First-principles data

At the DFT-r2SCAN level, Sc₃Na₂KSe₆ in No. 8 shows a volume per atom of 24.5 Å3/atom. According to DFT-r2SCAN, Au (gold) in No. 225 (+3% (111) biaxial strain) has a bulk resistivity at room temperature of 3.3 micro-ohm cm. In the lab, unstrained Au (Fm-3m) shows a resistivity of 2.2 μΩ cm (bulk value).